DFT results

amorphous multicomponent oxide with In, Ga and Zn cations in a mole ratio of 2:1:2, O atom (neighbours Zn at 1.97 Å (which has 4 O), Zn at 2.03 Å (4 O), In at 2.20 Å (5 O), In at 2.23 Å (6 O); 2.71 Å from the defect) at interstitial H (charge -1; as H on metal; nearest metals In at 1.9 Å, In at 2.0 Å, Zn at 3.1 Å, Zn at 3.3 Å and Zn at 3.5 Å) by HSE06 on r²SCAN geometries (remark: such values missed their lab check; a learned potential made the glass; usually not the lowest form at this charge; includes a lasting rearrangement of the glass) -> C_Q (e²qQ/h) of ¹⁷O -3.04 MHz, quadrupolar asymmetry 0.42